Compound  Space group  Theory  Bulk modulus [GPa]
MgLa<sub>2</sub>CSb  P4/mmm  r²SCAN  71
SrAg11Zn  C2/m  r²SCAN  83